First-principles data

PBEsol predicts that Ta substituting for Te in Ag2TeSe4 (Pbam) (1 in 4) has a density of states within about 0.4 eV of the Fermi level of 0.451 states/eV per atom. r2SCAN+D3(BJ) gives Zr3S2Te4 (P3m1) a density of states within about 0.4 eV of the Fermi level of 0.228 states/eV per atom. BEEF-vdW predicts that the point defect Au(Pt) in skutterudite SrPt4Ge12 (25% Au) (remark: doubtful: the average over energy may be far from the value at the Fermi level itself, and can even change the other way) has a density of states within about 0.4 eV of the Fermi level of 0.467 states/eV per atom. mTASK gives Ca3ZnN (Pm-3m) a density of states within about 0.4 eV of the Fermi level of 0.400 states/eV per atom. PBEsol gives the point defect Au(Cu) (site 3 of 4) in NiCu3 (R-3m) (4.17% Au) (remark: doubtful: differences from other cells or methods may come from unequal k-meshes, smearings or other settings) a density of states within about 0.4 eV of the Fermi level of 0.652 states/eV per atom. r²SCAN predicts that Ta9VMo6 (P4mm) (middle pair) has a density of states within about 0.4 eV of the Fermi level of 0.881 states/eV per atom and an interaction energy of the pair (negative for attraction) of -0.028 eV. HSE06 predicts that Zn substituting for Mg in MgAu5Ag2 (C2/m) (1 in 4) has a density of states within about 0.4 eV of the Fermi level of 0.237 states/eV per atom. LDA gives AgSbH6 (Fm-3m) a density of states within about 0.4 eV of the Fermi level of 0.135 states/eV per atom. r²SCAN gives the point defect H(i)[0] in Y3GeTe2 (P-3m1) (24-atom cell) a density of states within about 0.4 eV of the Fermi level of 0.300 states/eV per atom. vdW-DF3-opt2 gives the point defect W(Ti)[0] in TiW6 (R-3m) (28-atom cell) a density of states within about 0.4 eV of the Fermi level of 0.431 states/eV per atom. PBEsol gives the point defect Ag(i)[0] in Mg4Pt2Ag (R-3m) (28-atom cell) a density of states within about 0.4 eV of the Fermi level of 0.336 states/eV per atom. HSE06 predicts that the point defect V(Ag)[0] (site 2 of 5) in Ag5In3 (P3m1) (32-atom cell) has a density of states within about 0.4 eV of the Fermi level of 0.296 states/eV per atom. SOGGA gives the point defect Ga(Zn) in Ir3Zn (I4/mmm) (1 in 8) a density of states within about 0.4 eV of the Fermi level of 0.613 states/eV per atom. r²SCAN predicts that the point defect Pt(In)[0] in Pt6AuIn (P4/mmm) (32-atom cell) has a density of states within about 0.4 eV of the Fermi level of 0.896 states/eV per atom. PBEsol predicts that Fe5CoPt2 (I4/mmm) has a density of states within about 0.4 eV of the Fermi level of 1.170 states/eV per atom, a spin polarisation near the Fermi level of -26.54 % and a largest spin moment on one atom of 2.636 μB. HSE06 predicts that the point defect Ir(i)[0] in Ir2Al3 (P-3m1) (45-atom cell) has a density of states within about 0.4 eV of the Fermi level of 0.371 states/eV per atom.